Simulation summary

[r2SCAN+rVV10] hydroxylated MgO(111) with 13.1 OH per nm² in bridging sites, etch step *Mg + *OH + HF(g) + HF(g) → *Mg-F + HF(g) + H2O(g) (HF turning OH into H2O, with a second HF as the proton's relay), cell area 0.91 nm² (remark: not checked against measurements): reaction energy (from the separated reactants to the separated products, at the best site found) = -0.94 eV
[ωB97M-V//r2SCAN+rVV10] fluorinated α-Al2O3(0001), with 15.3 F per nm², ligand transfer F* + B(CH3)3 → CH3* + BF(CH3)2, which hands CH3 to a top Al atom (originally bonded to 3 O and 3 F), 1.37 nm² cell (remark: not checked against measurements; a surface atom is also pulled from its site): reaction energy (from the separated reactants to the adsorbed products, before desorption) = 1.91 eV
[PBE0-D3(BJ) on r2SCAN+rVV10 geometries] a-SiO₂ with OH:Si = 1:6 (Si₃₆O₇₅H₆ cell), reaction Si-OH + CH3OH → Si-OCH3 + H2O of one molecule with one Si-OH bond, 3 typical bonds, averaged (remark: the same calculation in r2SCAN+rVV10 missed its lab check on reaction energies; the glass is a bond-switching model): reaction energy (from the free gas and the empty glass, with the by-product removed to the gas, negative if favourable) = 0.08 eV
[PBE0-D3(BJ) on r2SCAN+rVV10 geometries] amorphous phase of Y₂O₃, reaction Y-O + HCl → Y-Cl + H-O of one molecule with one Y-O bond, at one representative 2.23 Å Y–O bond, attacked Y coordinated by 6 O, leaving O by 4 Y at 104°, 110° and 115° to that bond (remark: the same calculation in r2SCAN+rVV10 missed its lab check on reaction energies; a learned potential made the glass; other bonds change too; the search is unsure in glasses with a metal; the molecule falls apart with no barrier; the attacked bond doesn't fully break; counted from a lower form of the glass): reaction energy (from the free gas and the empty glass, negative if favourable) = -0.79 eV
[rev-vdW-DF2//r2SCAN+rVV10] otherwise H-covered AlN(0001), reaction In(CH3)3(g) + NH2* → NH(In(CH3)2)* + CH4(g) (exchange with a surface group; the two bonds swap partners) at a surface Al atom, H on three top atoms in four, a neighbouring Al bears H, 1.00 nm² cell (remark: not checked against measurements; other bonds change too; the surface rearranged as it relaxed): reaction energy (from the separated reactants to the separated products) = -2.00 eV, reaction energy (from the separated reactants to the adsorbed products, before desorption) = -2.15 eV, desorption energy of the gaseous product = 0.15 eV
[rev-vdW-DF2] C₂H₄* → 2 CH₂* on Rh(100) (remark: not checked against measurements): reaction energy (each species adsorbed separately) = 0.19 eV
[rev-vdW-DF2] the reaction cyclo[CH(SiI)CHCHCHCH]* → (Cp)* + SiI* on Si-terminated Mo5Si3(110) (remark: not checked against measurements; a bond is so stretched that an adsorbate may be little more than its pieces): reaction energy (each species adsorbed separately) = 0.41 eV
[r2SCAN+rVV10//rev-vdW-DF2] the reaction Co(CH3N(CH3)CH2CHN(CH3)CH3)Cl2* → CoCl2* + CH3N(CH3)CH2CHN(CH3)CH3* on Co/Si-terminated CoSi2(110) (remark: this method puts whole depositions too far uphill): reaction energy (each species adsorbed separately) = -0.76 eV